Calculated properties

complex of one oxygen vacancy and 2 fluorine atoms near the a-HfO<sub>2</sub>/a-InGa<sub>3</sub>Zn<sub>2</sub>O<sub>8</sub> interface (0.7 Å into the amorphous InGa3Zn2O8 from interface 1) was studied in r2SCAN (remark: one site in one model; shallow levels aren't counted), where its stable charge state q for any E<sub>F</sub> in the a-InGa<sub>3</sub>Zn<sub>2</sub>O<sub>8</sub> gap equals 0.00 e.

Within TASK, V_O near the a-Al<sub>2</sub>O<sub>3</sub>/a-InGa<sub>3</sub>Zn<sub>2</sub>O<sub>8</sub> interface (5.2 Å into the amorphous Al2O3 from interface 1) (remark: one site in one model; shallow levels aren't counted; a lower structure may be missing) is found to have a stable charge state q for any E<sub>F</sub> in the a-InGa<sub>3</sub>Zn<sub>2</sub>O<sub>8</sub> gap of 2 e.